Compound & Symmetry & Theory & Result \\
\hline
CaPd4ZnSb2 & R-3m & r2SCAN & computed band gap 0.00 eV \\
Cu2TiV3(PO4)6 & P1, triclinic & r2SCAN+U & states at the Fermi level 0.18 per eV per atom \\